Computed values

Task: estimate the LAK on r2SCAN geometries result for an In atom (with a share of the trapped electrons; neighbours O at 2.20, 2.28, 2.29 and 2.31 Å; nearest metal Zn at 2.73 Å; 1.7 Å from the defect) at an O vacancy with one H 3.4 Å away (charge -1; as H on metal; the missing O was bonded to 3 In and 1 Zn; the metals nearest to the vacant site are In at 1.7 Å, Zn at 2.0 Å, Zn at 2.2 Å, Zn at 2.7 Å and Zn at 3.0 Å) in amorphous In-Zn oxide (In:Zn = 1:3) (remark: such values missed their lab check, which had only other elements; a learned potential made the glass; it may ionize in a larger cell; metals trap two of the electrons, and in HSE06 such forms are almost never as stable as charge +1).
Answer: ¹¹⁵In C_Q -218 MHz and quadrupole asymmetry parameter η 0.47

Q: What does HSE06 on r2SCAN geometries give for an In atom (neighbours O at 2.05, 2.05, 2.13, 2.13 and 2.48 Å; nearest metal Zn at 3.21 Å; 3.12 Å from the defect) at interstitial H (charge +1; as a hydroxyl; nearest metals Zn at 2.3 Å, Zn at 2.4 Å, In at 2.7 Å, Zn at 2.9 Å and In at 2.9 Å) in a-In-Zn-O (cation ratio In:Zn = 2:1) (remark: such values missed their lab check, which had only other elements; a learned potential made the glass)?
A: The ¹¹⁵In C_Q is 218 MHz and the quadrupole asymmetry parameter η is 0.78.

Task: estimate the HSE06 on r2SCAN geometries result for an In atom (bonded to 5 O; 2.55 Å from the defect) at interstitial H (charge -1; as a hydroxyl; nearest metals Ga at 2.4 Å, In at 2.5 Å, In at 2.6 Å, Ga at 2.6 Å and Ga at 2.8 Å) in amorphous In-Ga oxide (In:Ga = 1:1) (remark: such values missed their lab check, which had only other elements; a learned potential made the glass; it may ionize in a larger cell; metals trap two of the electrons, and in HSE06 such forms are almost never as stable as charge +1; includes a lasting rearrangement of the glass).
Answer: ¹¹⁵In C_Q 290 MHz

Task: estimate the HSE06 on r2SCAN geometries result for an In atom (bonded to 7 O; 3.89 Å from the defect) at an O vacancy holding one H (charge -1; as H on metal; the missing O was bonded to 3 In; nearest metals In at 1.7 Å, In at 1.9 Å, In at 2.2 Å, In at 3.3 Å and In at 3.7 Å) in amorphous In$_2$O$_3$ (a-In$_2$O$_3$) (remark: such values missed their lab check, which had only other elements; a learned potential made the glass; the structure isn't a minimum in HSE06; it may ionize in a larger cell; metals trap two of the electrons, and in HSE06 such forms are almost never as stable as charge +1; the sign means little, as η is near 1).
Answer: ¹¹⁵In C_Q 148 MHz